At the the study of adsorption in HSE06 (starting from r2SCAN's structures) level, Ti$_{3}$SiC$_{2}$ MAX phase(10$\bar{1}$0) surface shows a chlorine adsorption energy calculated with the HSE06 hybrid functional of -1.886 eV.

According to the study of adsorption in HSE06 (starting from r2SCAN's structures), Cr$_{3}$Ni$_{5}$(2 2 1) surface in Cmmm, no. 65 has a chlorine adsorption energy calculated with the HSE06 hybrid functional of -2.18 eV.

At the the study of adsorption in HSE06 (starting from r2SCAN's structures) level, Sr$_{2}$ThO$_{4}$(0 1 0) surface in Pbam, no. 55 shows a chlorine adsorption energy calculated with the HSE06 hybrid functional of 0.25 eV.

At the the study of adsorption in HSE06 (starting from r2SCAN's structures) level, PrRhAl(1 0 1) surface in Pnma, no. 62 shows a chlorine adsorption energy calculated with the HSE06 hybrid functional of -2.363 eV.